According to LAK on r²SCAN geometries, an O atom (bonded to 2 In and 2 Zn; 3.19 Å from the defect) at an O vacancy (charge 0; the missing O was bonded to 1 In and 3 Zn; nearest metals Zn at 1.6 Å, Zn at 1.8 Å, Zn at 1.8 Å, In at 2.6 Å and Zn at 3.1 Å) in a-In-Zn-O (cation ratio In:Zn = 1:3) (remark: such values missed their lab check; a learned potential made the glass) has an electric quadrupole coupling constant C_Q of the O-17 nucleus of -1.87 MHz.
At the rev-vdW-DF2//r²SCAN+rVV10 level, the removal of one surface atom as Ag(g) on H-covered Ag(111) at a coverage of 20.8 H atoms/nm², starting from the clean surface (periodic surface cell, 0.86 nm² in area) (remark: not checked against measurements; a rebuilt layer, which a real surface needn't reach; an upper bound) shows a minimum removal energy over the sites sampled, any ligands coming from the surface of 3.15 eV.
At the HSE06 level, C_i near the Al2O3/4H-SiC(0001) interface (1.7 Å into the 4H-SiC from interface 2, the C face, (000-1), of 4H-SiC against Al2O3, bonded to 2 C at charge +2, bonded to 2 C + 1 Si at charge -2) (remark: one site in one model; includes a wider rearrangement of the stack; the defect moves or rebonds away from this site; not converged with the cell's size; this method missed its lab check; includes rebonding) shows a mass-weighted displacement ΔQ between charge states +2 and 0 of 22.3 amu^½ Å.
At the HSE06 level, the Ag_Al defect in corundum (Al2O3) (spin magnetic moments of 1 and 2 μB in charge states +1 and 0, respectively) shows a mass-weighted displacement ΔQ between charge states +1 and 0 of 1.33 amu^½ Å and a largest atomic displacement between the +1 and 0 charge states of 0.10 Å.
According to r²SCAN on HSE06 geometries, Sr on Hf's site next to interstitial Li in monoclinic HfO2 [P21/c] (charge 0, spin 1/2, about C1 symmetry, nucleus: O with 1 Li at 2.01 Å, 2 Hf at 2.02 to 2.10 Å, 1 O at 2.11 Å and 1 Sr at 2.46 Å, 2.11 Å from the atom with the most spin) (remark: this charge is never the stable one) has a C_Q(¹⁷O) of -6.07 MHz and a net spin within the atom's Voronoi cell of 0.418 electrons.
At the DD-RSH-CAM level, Pd on In's site in InAl3As4 [P-43m] (an ordered alloy) shows a nearest-neighbor Pd-As distance (charge state -3) of 2.44 Å and a displacement of Pd from the lattice site in charge state -3 of 0.01 Å.
According to HSE06, Cl on O's site next to F on O's site in monoclinic ZrO2 [P21/c] (charge +1, spin 1/2, on the O site with 3 Zr at a mean 2.09 Å and the O site with 3 Zr at a mean 2.09 Å, about C1 symmetry, nucleus: F with 3 Zr at 2.17 to 2.30 Å, part of the defect, 2.3 Å from the atom with the most spin) (remark: in a test radical the isotropic part was over 25% off the all-electron value) has a smallest-magnitude principal value of the ¹⁹F hyperfine tensor of -7.97 MHz, a principal fluorine-19 hyperfine coupling of intermediate magnitude of -12.3 MHz, a principal value of A(¹⁹F) with the largest magnitude of 40.9 MHz and a core spin-polarization component of the ¹⁹F isotropic HFCC of -7.14 MHz.
According to r²SCAN molecular dynamics, one impact of a neutral 5 eV Cl atom on (2×1)-reconstructed silicon (100) surface with one bromine atom bonded to each dimer atom (impinging normally, impact parameters 0.93 Å (Br, 2.1 Å above the top) and 0.70 Å (Si, at the top), slab 0 K, depth below the host's uppermost atom, negative if above) (remark: one trajectory, not a mean) has a projectile KE after 75.3 fs of 2.13 eV, a projectile KE after 93.8 fs of 2.11 eV, a projectile KE after 133.1 fs of 1.76 eV, a projectile KE after 174.6 fs of 1.74 eV, a projectile KE after 195.1 fs of 1.69 eV and a projectile KE after 237 fs of 1.66 eV.
According to HSE06 ΔSCF on r²SCAN+rVV10 geometries, a surface O atom (bonded to Ga, and to Ta of the adsorbate; accepting an H bond from O; 0.4 Å below the adsorbate-free surface's top heavy atom) beside the adsorbed product of the step O-H* + Ta(NMe2)5 → O-Ta(NMe2)4* + HNMe2 on hydroxyl-covered β-Ga2O3(010) slab with 5.8 terminal and 5.8 bridging OH per nm² of surface (at a coverage of 0.73/nm²) (remark: its lab check passed, but had no case like this; the product may have lower forms) has an E_B(O 1s) (adsorbate-free surface E_vac = 0, calibrated to one experimental line) of 534.71 eV and a binding energy offset of the oxygen 1s photoemission peak from the substrate's own peak of -1.04 eV.
According to PBEsol, S substituting for Si at the (114)[1-10] symmetric tilt grain boundary in C11b MoSi2 (one solute atom per 0.81 nm²) (remark: not checked against measurements; the fracture surfaces are metastable) has a Rice-Wang strengthening energy per solute atom (positive = strengthening, negative = embrittling), solute left at its as-cleaved site of -1.50 eV.
According to RPBE + harmonic transition-state theory on rescaled rev-vdW-DF2 geometries and vibrations, inward transport of fluorine atoms at the (111)-oriented rhodium surface (the most weakly bound atom of an adsorbed layer of 5.3 F atoms/nm² (3 per cell), with the others left on the surface, from its most stable site on the surface to that 2.15 to 4.3 Å deep) (remark: not checked against measurements; a lower route may have been missed) has a base-10 logarithm of the rate constant in s⁻¹ at 200 °C of -45.5, a base-10 logarithm of the rate constant in s⁻¹ at 300 °C of -35.5 and a base-10 logarithm of the rate constant in s⁻¹ at 400 °C of -28.5.
According to DD-PBE0 on HSE06 geometries, the Mo_Ga defect in wurtzite GaN [P6_3mc, #186] (charge +2, spin 1/2, about Cs symmetry, nucleus: Ga with 4 N at 1.91 to 2.02 Å, 3.25 Å from the atom with the most spin, mean of 2 alike) (remark: the isotropic part lacks core polarization) has a ⁶⁹Ga isotropic hyperfine coupling of 63.1 MHz and a Ga-69 dipolar hyperfine constant A_dip (A∥ = A_iso + 2A_dip) of 4.75 MHz.
At the r²SCAN+rVV10 level, the band of the umbrella of CH3 bonded to Si (3 modes per cell) at the reacting site before the step O-SiMe3* + SiH2(NEt2)2 → O-SiH2(NEt2)* + SiMe3(NEt2) (earlier: SiMe3(NMe2) binds at O-H and loses NMe2 as HNMe2) on α-cristobalite SiO2(101) slab bearing 4.9 single silanols (≡Si-OH) per square nanometer of surface (computational cell 1.6 nm² in area) (remark: not checked against measurements) shows a per-cell infrared absorption intensity for light polarized normal to the surface of 19 km/mol.
According to ωB97M-V//ωB97X-D3(BJ), the gas-phase protolysis MoH2Cp2 + HBr → MoHCp2Br + H2 (remark: this method missed its lab check on activation energies) has a H(TS) − H(separated reactants) at 298 K on the singlet (S = 0) surface of 82.0 kJ mol⁻¹.
According to RPBE//rev-vdW-DF2, CH3 adsorbed on a (321) molybdenum surface already carrying 1.8 acetylacetonate groups per square nanometer (1.67 nm² cell, acac: acetylacetonate) (remark: the same calculation in rev-vdW-DF2 missed its lab check on clean surfaces; the layer has a lower arrangement that the search missed; the clean surface's cell may differ in width) has a change in adsorbate binding energy from the clean surface (positive = weakened, negative = strengthened) of 0.11 eV.
At the r²SCAN+rVV10 level, Cl on Te's site in Mg3CdTe4 [P-43m] (an ordered alloy) (remark: this charge state isn't settled) shows a nearest-neighbor Cl-Mg distance (charge state 0) of 2.55 Å, a displacement of Cl from the lattice site in charge state 0 of 0.79 Å, a nearest-neighbor Cl-Mg distance (charge state -1) of 2.43 Å and a displacement of Cl from the lattice site in charge state -1 of 1.15 Å.
At the r²SCAN level, La diffusion via vacancies in hexagonal Si2Ta [P6_222, #180] (on the Si sublattice, in a pair with one Si vacancy) shows a q_Bader(La) at the transition state of 0.65 e, a μ(La) at the transition state of 0 Bohr magnetons, a defect relaxation volume in the saddle-point configuration of 18.1 Å3, a minimum La-Si distance at the transition state of 2.76 Å and a minimum La-Ta distance at the transition state of 2.76 Å.
According to B3LYP-D4/C-PCM, the first transition state for Si–N bond cleavage in SiF3-NHBH2 (SiBN cluster model) by H3PO4 in water (3 further explicit waters, etchant at 1 mol/L, associative path; at this point: Si-O forms) has an internuclear distance of the scissile Si–N bond to the leaving group of 1.707 Å, a modulus of the imaginary frequency ω_i of 102 cm-1, a length of the forming Si–O bond of 2.304 Å and an entering group–reaction centre–leaving group angle of 83 deg.
At the rev-vdW-DF2//r²SCAN+rVV10 level, the reaction SiH2Cl* → SiHCl* + H* (decomposition of an adsorbed fragment; the group's H moves to a surface Si atom that is three or more bonds from its site, and its Si atom bonds to a surface Ge atom that is two bonds from its site) at the two atoms of one dimer (Si-SiH2Cl and Si-Cl) on otherwise clean Si(001)-2×1 with one Ge atom in the nearest like top site not bonded to the site (slab model with a 2.36 nm² lateral cell) (remark: r2SCAN+rVV10 missed its lab check on barriers; a bare dimer is flat rather than buckled in some state; a spin crossing wasn't calculated; a structure isn't fully relaxed; the reference surface relaxed to a lower form) shows an activation energy E_a of 1.12 eV.
According to RPBE//r²SCAN+rVV10, the etch step *NH + HF(g) → F (on 1 Ti) + *NH-H (HF splitting its H-F bond) on TiN(111), with a full layer of NH in the places of the next N (periodic surface cell, 0.93 nm² in area) (remark: not checked against measurements; a surface atom is also pulled from its site) has a reaction energy from the separated reactants to the product of -0.36 eV.
At the HSE06 on r²SCAN geometries level, an O atom (bonded to 2 Ga and 1 Zn; 3.37 Å from the defect) at interstitial H (charge -1; as a hydroxyl; nearest metals Ga at 2.3 Å, Zn at 2.4 Å, Zn at 2.5 Å, Zn at 2.6 Å and In at 2.6 Å) in melt-quenched amorphous InGaZnO4 (quench rate 3 K/ps) (remark: such values missed their lab check; a learned potential made the glass; it may ionize in a larger cell; metals trap two of the electrons, and in HSE06 such forms are almost never as stable as charge +1) shows an electric quadrupole coupling constant C_Q of the O-17 nucleus of 4.86 MHz.
At the r²SCAN level, a Ga atom (bonded to 4 O; 3.19 Å from the defect) at an O vacancy with one H 2.2 Å away (charge -1; as H on metal; the missing O was bonded to 3 Ga; the metals nearest to the vacant site are Ga at 1.5 Å, Ga at 1.6 Å, Ga at 2.2 Å, In at 3.2 Å and Ga at 3.4 Å) in a-In-Ga-O (cation ratio In:Ga = 1:5) (remark: such values missed their lab check; a learned potential made the glass; metals trap two of the electrons, and in HSE06 such forms are almost never as stable as charge +1) shows a NQCC C_Q for Ga-71 of -18.2 MHz and a quadrupolar asymmetry of 0.54.
According to LAK on r²SCAN geometries, a Ga atom (bonded to 4 O; 3.49 Å from the defect) at interstitial H (charge +1; as a hydroxyl; nearest metals Zn at 2.3 Å, Zn at 2.4 Å, Zn at 2.5 Å, Ga at 2.8 Å and Zn at 2.8 Å) in amorphous In-Ga-Zn-O (In:Ga:Zn = 1:3:6) (remark: such values missed their lab check; a learned potential made the glass) has a NQCC C_Q for Ga-71 of 10.5 MHz.
At the HSE06 on r²SCAN+rVV10 geometries level, Cd-doped wurtzite ZnO with Cd on 8.33% of cation sites ((0001) thin film, in-plane biaxial strain 0%, one Zn44Cd4O48 quasirandom supercell, homogeneous ferroelectric switching along the path through the planar h-BN-like configuration) (remark: not checked against measurements) shows an activation barrier for ferroelectric switching of 279.7 meV per formula unit.